Computed values

[r2SCAN] tetragonal Ca3NbPd12 (space group P4/mmm): reflectance (450 nm) = 49 %, reflectance (550 nm) = 53 %, reflectance (633 nm) = 58 %, reflectance (650 nm) = 57 %
[r2SCAN] CaNiCuGe2 (space group I-4m2): reflectance (450 nm) = 45 %, reflectance (550 nm) = 30 %, reflectance (633 nm) = 38 %, reflectance (650 nm) = 44 %
[r2SCAN] TiNbZnIn (space group Pmmm): reflectance (450 nm) = 48 %, reflectance (550 nm) = 50 %, reflectance (633 nm) = 50 %, reflectance (650 nm) = 51 %
[r2SCAN+rVV10] hexagonal InTe3W3 (space group P63/m): reflectance (450 nm) = 46 %, reflectance (550 nm) = 48 %, reflectance (633 nm) = 47 %, reflectance (650 nm) = 47 %
[r2SCAN] orthorhombic CSbZr3 (space group Cmcm): reflectance (450 nm) = 40 %, reflectance (550 nm) = 46 %, reflectance (633 nm) = 49 %, reflectance (650 nm) = 50 %
[r2SCAN] tetragonal Ge4Mn4YZr (space group P4/mmm): reflectance (450 nm) = 45 %, reflectance (550 nm) = 45 %, reflectance (633 nm) = 48 %, reflectance (650 nm) = 48 %
[r2SCAN] CaPd4As3 (space group P4/mmm): reflectance (450 nm) = 37 %, reflectance (550 nm) = 43 %, reflectance (633 nm) = 43 %, reflectance (650 nm) = 44 %
[r2SCAN] trigonal AsCuSn (space group P3m1): reflectance (450 nm) = 62 %, reflectance (550 nm) = 63 %, reflectance (633 nm) = 66 %, reflectance (650 nm) = 66 %
[r2SCAN] RhGa2Sn (space group Cmcm): reflectance (450 nm) = 56 %, reflectance (550 nm) = 60 %, reflectance (633 nm) = 60 %, reflectance (650 nm) = 61 %
[r2SCAN] orthorhombic Ag5SbY6 (space group Immm): reflectance (450 nm) = 38 %, reflectance (550 nm) = 42 %, reflectance (633 nm) = 50 %, reflectance (650 nm) = 51 %
[r2SCAN] Ca3PtAl3Sn2 (space group P-62m): reflectance (450 nm) = 49 %, reflectance (550 nm) = 58 %, reflectance (633 nm) = 55 %, reflectance (650 nm) = 53 %
[r2SCAN] BaPd2Sn (space group Pmmn): reflectance (450 nm) = 37 %, reflectance (550 nm) = 54 %, reflectance (633 nm) = 60 %, reflectance (650 nm) = 60 %
[r2SCAN+rVV10] pyrite-type platinum dibismuthide (space group Pa-3): reflectance (450 nm) = 67 %, reflectance (550 nm) = 65 %, reflectance (633 nm) = 63 %, reflectance (650 nm) = 63 %
[r2SCAN] HfCo4Pd (space group F-43m): reflectance (450 nm) = 52 %, reflectance (550 nm) = 56 %, reflectance (633 nm) = 60 %, reflectance (650 nm) = 63 %
[r2SCAN] monoclinic BaIn2Mg3 (space group C2/m): reflectance (450 nm) = 63 %, reflectance (550 nm) = 57 %, reflectance (633 nm) = 59 %, reflectance (650 nm) = 59 %
[r2SCAN] Ti3RhN (space group Cmcm): reflectance (450 nm) = 46 %, reflectance (550 nm) = 54 %, reflectance (633 nm) = 56 %, reflectance (650 nm) = 55 %
[r2SCAN] CaNi4SbP2 (space group P4/mmm): reflectance (450 nm) = 37 %, reflectance (550 nm) = 44 %, reflectance (633 nm) = 46 %, reflectance (650 nm) = 45 %
[r2SCAN] rhombohedral Au6Ga3Sr2 (space group R-3c): reflectance (450 nm) = 56 %, reflectance (550 nm) = 61 %, reflectance (633 nm) = 64 %, reflectance (650 nm) = 63 %
[r2SCAN] tetragonal HfPt8 (space group I4/mmm): reflectance (450 nm) = 53 %, reflectance (550 nm) = 59 %, reflectance (633 nm) = 63 %, reflectance (650 nm) = 64 %
[r2SCAN] tetragonal NbTi3 (space group I4/mmm): reflectance (450 nm) = 52 %, reflectance (550 nm) = 54 %, reflectance (633 nm) = 56 %, reflectance (650 nm) = 57 %
[r2SCAN] trigonal PdRh2 (space group P-3m1): reflectance (450 nm) = 75 %, reflectance (550 nm) = 80 %, reflectance (633 nm) = 81 %, reflectance (650 nm) = 81 %
[r2SCAN] tetragonal AlP2Ta5 (space group I4/mcm): reflectance (450 nm) = 49 %, reflectance (550 nm) = 55 %, reflectance (633 nm) = 55 %, reflectance (650 nm) = 54 %
[r2SCAN] Rh5In2As (space group Pbam): reflectance (450 nm) = 53 %, reflectance (550 nm) = 60 %, reflectance (633 nm) = 64 %, reflectance (650 nm) = 64 %
[r2SCAN] tetragonal Al2Ir2Mg (space group P4/mbm): reflectance (450 nm) = 52 %, reflectance (550 nm) = 57 %, reflectance (633 nm) = 58 %, reflectance (650 nm) = 58 %